hybrid DFT (HSE06) gives Cu3AgIn4S8 (space group C2) (remark: doubtful: it includes the strain energy of another functional's geometry) an enthalpy of mixing ΔH_mix from the Ama2 end members AgInS2 and CuInS2 of 5.546 meV atom⁻¹.